Formula; System; Theory; Remark; Initial-state O 1s binding-energy shift (relative to its element's mean in the defect-free film) [eV]; Initial-state O 1s binding-energy shift (relative to the same atom without the defect) [eV]
amorphous-phase InGaZnO4; "O atom (bonded to 2 In, 1 Ga and 1 Zn; 3.49 Å from the defect) at interstitial H (charge +1; as a hydroxyl; nearest metals Ga at 2.5 Å, Zn at 2.6 Å, Zn at 2.7 Å, In at 2.7 Å and Zn at 3.1 Å)"; r2SCAN; "not checked against measurements; a learned potential made the glass; without the cell's charged background, about 0.2 eV higher per unit of positive charge; with the core hole its sign may differ"; 0.06; 0.11